Calculated properties

Crystal, Space group, Case, Method, Remark, Formation energy [eV]
Na2CdMnCl6, R3, "neutral interstitial Mn, 30-atom cell, from the pure elements", MS0, doubtful: it includes the strain energy of another functional's geometry, 1.8
Cd6STe5, P3m1, "neutral Cd vacancy (site 4 of 6), 36-atom cell, from the pure elements", HSE06, doubtful: it includes the strain energy of another functional's geometry, 3.3
CaGa4, P-1, "neutral vacant Ga site (site 1 of 2), 25-atom cell, Ga-rich", r²SCAN, -, 0.6
åkermanite-type Ba2CoGe2O7, -, "neutral H interstitial, 24-atom cell, from the pure elements", GGA-PBEsol, -, 0.8
AlB2P2As, P21, "neutral vacant P site (next to 4 B), 48-atom cell, from the pure elements", HSE06, doubtful: it includes the strain energy of another functional's geometry, 5.2
Ba2AuAg3Sn4, P-4m2, "neutral vacant Ba site, 30-atom cell, from the pure elements", HSE06, doubtful: it includes the strain energy of another functional's geometry, 3.8
Pb3Sn3S4Se2, P3m1, "neutral Pb-on-Se antisite defect (next to 6 Sn), 36-atom cell, from the pure elements", N12, -, 2.4
yttrium monoxide (YO), R-3m, "neutral vacant Y site (14-fold site), 28-atom cell, Y-rich", r²SCAN, -, 2.9
CaYCu2Ge2, P-3m1, "neutral vacant Cu site, 24-atom cell, from the pure elements", MACE-MPA-0 (machine-learned potential), doubtful: it relaxed to a cell whose proportions differ from the given one's by over 8%, 1.0
Hf2Ta3Mo3C8, P1, "neutral Ta-on-Hf antisite defect (site 1 of 2), 32-atom cell, from the pure elements", GGA-PBEsol, -, 0.6
YNiAl4, P21/m, "neutral vacant Ni site, 24-atom cell, from the pure elements", PET-OMat-S (machine-learned potential), -, 2.1
BaZnAl3, I4mm, "neutral vacant Zn site, 45-atom cell, from the pure elements", GGA-PBEsol, -, 1.5
CsFeCl4, Pnma, "neutral Cl interstitial, 24-atom cell, from the pure elements", r2SCAN+rVV10, doubtful: it includes the strain energy of another functional's geometry, 0.2
La2Ir4CoAs3, P-4m2, "neutral vacant Ir site (site 1 of 3), 30-atom cell, from the pure elements", GGA-PBEsol, -, 0.7
CdSn3O4, P21/m, "neutral Cd-on-Sn antisite defect (site 2 of 3), 32-atom cell, from the pure elements", LDA, doubtful: it includes the strain energy of another functional's geometry, 1.7
ZrMoZn4, F-43m, "neutral vacant Zn site, 24-atom cell, from the pure elements", r2SCAN+SOC, -, 2.1
Sc4Au2AgGa, R-3m, "neutral vacant Ag site, 32-atom cell, from the pure elements", TM, doubtful: it includes the strain energy of another functional's geometry, 1.2
KBPO4F, Cc, "neutral F vacancy, 48-atom cell, from the pure elements", SevenNet-0 (machine-learned potential), -, 4.6
CsGaSe2, C2/c, "neutral vacant Cs site, 32-atom cell, from the pure elements", GGA-PBEsol, -, 3.6
La8Si5As, I-4, "neutral vacant Si site (site 1 of 2), 28-atom cell, from the pure elements", HSE06, doubtful: it includes the strain energy of another functional's geometry, 2.3
LaHCl2, P63/mmc, "neutral La vacancy, 32-atom cell, from the pure elements", HSE06+D3(BJ), doubtful: it includes the strain energy of another functional's geometry, 9.0
PtCu3Al3, R3m, "neutral Pt-on-Al antisite defect (next to 6 Al and 6 Cu), 28-atom cell, from the pure elements", r²SCAN, doubtful, -1.2
Au3Ag7Sn, P3m1, "neutral Ag vacancy (next to 8 Ag, 2 Au and 1 Sn), 33-atom cell, from the pure elements", MACE-MPA-0 (machine-learned potential), -, 0.6
In4Ga3AlAs8, Pm, "neutral Ga-on-As antisite defect (site 2 of 8), 32-atom cell, from the pure elements", PET-OMat-S+D3(BJ) (machine-learned potential), -, 1.7